Computed values

Task: estimate the PBEsol result for Sr2NiMoO6 (Fm-3m) (+2% biaxial strain in the (001) plane, other dimensions held).
Answer: mean nearest-neighbor separation 2.103 angstrom, minimum distance from Sr to its nearest neighbors 2.791 angstrom and distance from strontium to the furthest atom in its first coordination sphere 2.818 angstrom